Computed values

Q: What does CAM-B3LYP give for Cd<sub>5</sub>ZnSe<sub>2</sub>S<sub>2</sub>Te<sub>2</sub> (space group Cm)?
A: The alloy formation enthalpy from the Cm parent compounds Cd<sub>5</sub>ZnSe<sub>4</sub>Te<sub>2</sub> and Cd<sub>5</sub>ZnS<sub>4</sub>Te<sub>2</sub> is 0.573 meV/atom.

Q: What does rev-vdW-DF2 give for Cd<sub>5</sub>ZnSe<sub>3</sub>STe<sub>2</sub> (space group Cm)?
A: The alloy formation enthalpy from the Cm parent compounds Cd<sub>5</sub>ZnSe<sub>4</sub>Te<sub>2</sub> and Cd<sub>5</sub>ZnS<sub>4</sub>Te<sub>2</sub> is 1.470 meV/atom.